YScPdAg (Amm2) by PBEsol → volume 21 Å³/atom
Be4TeO3 (P-43m) by r2SCAN → volume 10 Å³/atom